First-principles data

ωB97M-V//r²SCAN+rVV10 run on HfCl4 adsorbed at the bare (010) face of α-MoO3, molecular adsorption, coverage 0.77 nm⁻² (remark: not checked against measurements) finished: adsorption energy E_ads (negative = exothermic) = -0.61 eV
RPBE run on SiH3Me adsorbed on bare Cu(111), coverage 1.14 per nm², intact (remark: the same calculation in r2SCAN+rVV10 missed its lab check) finished: adsorption energy E_ads (negative = exothermic) = 0.29 eV
r²SCAN+rVV10 run on WF6 on the bare GaN(10-10) surface, molecular adsorption, coverage 1.01 nm⁻² (remark: not checked against measurements; partly dissociated, with a bond stretched by over 18%) finished: adsorption energy E_ads (negative = exothermic) = -2.60 eV
ωB97M-V//r²SCAN+rVV10 run on CO on hydroxyl-covered β-Ga2O3(010), terminal OH density 5.8 nm⁻², bridging OH density 5.8 nm⁻², molecular adsorption, coverage 0.73 nm⁻² (remark: not checked against measurements) finished: adsorption energy E_ads (negative = exothermic) = -0.26 eV
RPBE-D3//r²SCAN+rVV10 run on MoCl5 adsorbed on amorphous SiO2 with 4.1 Si-CH3 per nm², coverage 0.69 per nm², intact (remark: not checked against measurements; one small patch, and a learned potential made the glass) finished: adsorption energy E_ads (negative = exothermic) = -0.61 eV
r²SCAN+rVV10 run on benzotriazole adsorbed on bare θ-TaN(0001), ending in Ta, molecular adsorption, coverage 1.12 nm⁻² (remark: this method missed its lab check; the surface is metastable, as it has a lower form) finished: adsorption energy E_ads (negative = exothermic) = -5.56 eV
r²SCAN+rVV10 run on CF3/Si(100)-(2×1)-Cl (one Cl bonded to each dimer atom), molecular adsorption, coverage 0.85 nm⁻² (remark: not checked against measurements; a bond of the surface opens) finished: adsorption energy E_ads (negative = exothermic) = -0.37 eV
rev-vdW-DF2//r²SCAN+rVV10 run on dicobalt hexacarbonyl tert-butylacetylene adsorbed on hydroxylated monoclinic HfO2(-111), with 2.3 terminal OH and 2.3 bridging OH per nm², molecular adsorption, coverage 0.76 nm⁻² (remark: not checked against measurements) finished: adsorption energy E_ads (negative = exothermic) = -0.87 eV
rev-vdW-DF2 run on Al(CH3CH(CH2)CH3)2I surface species on the (Al,Sc)-terminated Al3Sc(111) facet (remark: this method missed its lab check; an adsorbate has partly split; some starts fell apart, so it may be short-lived) finished: E_ads (negative if bound) = -2.07 eV, formation energy taking Al(s), CH4(g), HI(g) and H2(g) as the reference states = 2.03 eV
RPBE-D3//r²SCAN+rVV10 run on hexafluorobutadiene adsorbed on a free monolayer of MoS2, molecular adsorption, coverage 0.72 nm⁻² (remark: not checked against measurements) finished: adsorption energy E_ads (negative = exothermic) = -0.34 eV
r²SCAN+rVV10 run on ZnEt2 adsorbed on Si0.5Ge0.5(100)-(2×1), with one Cl on each dimer atom, molecular adsorption, coverage 0.82 nm⁻² (remark: not checked against measurements; one random arrangement of the alloy; at best metastable, as a reacted form is lower in r2SCAN+rVV10) finished: adsorption energy E_ads (negative = exothermic) = -0.44 eV
rev-vdW-DF2 run on CH3-precovered Ru(0001) (5.9 CH3 per nm²) with adsorbed Al(CH3)3, surface cell area 1.02 nm² (remark: this method missed its lab check on clean surfaces; the layer rearranges into a higher form than its reference, and a lower one may exist) finished: E_ads (negative if bound) = -1.15 eV
RPBE//rev-vdW-DF2 run on MoCl5 adsorbed on Mo(110) with an Si precoverage of 10.7 nm⁻², surface cell area 1.12 nm² (remark: the same calculation in rev-vdW-DF2 missed its lab check on clean surfaces; an adsorbed state may be short-lived; it may split as it lands) finished: E_ads (negative if bound) = -1.26 eV, ΔΔE_ads vs. clean surface (positive = weaker binding) = 2.83 eV
HSE06-D3//r²SCAN+rVV10 run on Ti(OMe)4 adsorbed on fluorinated α-Al2O3(0001), with 15.3 bridging F per nm², molecular adsorption, coverage 0.73 nm⁻² (remark: not checked against measurements; counts from the monomer, though the vapour can be largely dimers) finished: adsorption energy E_ads (negative = exothermic) = -0.65 eV
HSE06-D3//r²SCAN+rVV10 run on CO adsorbed on bare In0.5Ga0.5As(110), coverage 0.69 per nm², intact (remark: the same calculation in r2SCAN+rVV10 missed its lab check; the alloy is an ordered stand-in) finished: adsorption energy E_ads (negative = exothermic) = -0.42 eV
rev-vdW-DF2//r²SCAN+rVV10 run on benzaldehyde adsorbed on β-Si3N4(0001) with 6.0 F and 6.0 NH per nm², molecular adsorption, coverage 0.67 nm⁻² (remark: not checked against measurements) finished: adsorption energy E_ads (negative = exothermic) = -0.53 eV